DFT results

compound, space group, case, functional, result, measured
wurtzite AlN, -, -, r2SCAN, ε_elec from r2SCAN 4.20, electronic permittivity 4.6
ilmenite-type MgTiO3, -, -, r2SCAN, self-trapped hole (STH) level above E_v 1.94 eV; energy gain upon hole self-trapping 0.70 eV, -
SrPdZr7O16, P1, NM calculation, r2SCAN0, ΔE_f -3.48 eV atom⁻¹, -
CaAl2As2O7, R-3c, -, "the study of doping limits (r2SCAN, against HSE06's band edges)", p-type doping limit relative to the valence band maximum 1.24 eV; depth of the n-type pinning level below the bottom of the conduction band 1.57 eV, -
ZnHfO3, R3c, -, HSE06, calculated energy gap 5.34 eV, -
CuAsSe, Pnma, compare: mixture, PBEsol against the same mixture relaxed again, E(compound) − E(competing-phase mixture) in PBEsol -31 meV per atom, -
Zr2PSe2, R-3m, -, r2SCAN+rVV10, average volume per atom 22.4 Å^3/atom, -
Sr2FeCrAsO3, P4/nmm, (102) surface, r2SCAN, work function Φ 3.03 eV, -